Calculated properties

Calculations on Ta4CoCu (space group P4/mcc) with r2SCAN meta-GGA yield an atomic volume of 16 Å³ per atom.
Calculations on Rh2Pd3Pt3 (space group No. 71) with r2SCAN meta-GGA yield a mean Rh spin moment together with the spin it induces in its surroundings of 1.16 μ_B.
Calculations on Rb2AgF6 (space group No. 139) with r2SCAN meta-GGA yield a rubidium 4p occupation number per atom of 6.0, a DOS-weighted average of E − E_VBM over occupied Rb 4p states of -7.74 eV, a silver 4d occupation number per atom of 8.6, a DOS-weighted average of E − E_VBM over occupied Ag 4d states of -5.05 eV, a fluorine 2p occupation number per atom of 5.6 and a DOS-weighted average of E − E_VBM over occupied F 2p states of -2.48 eV.
Calculations on Y2FeO5 (space group Pnma) with r2SCAN+U yield a plasma energy of 0.64 eV, an rms electron group velocity at E_F of 1.77 ×10⁵ m/s, an interconnect figure of merit ρλ of 254 ×10⁻¹⁶ Ω m², a min. plasma freq. of 0.48 eV, a largest intraband plasma frequency of 0.81 eV and a ρλ product along the best axis of 179 ×10⁻¹⁶ Ω m².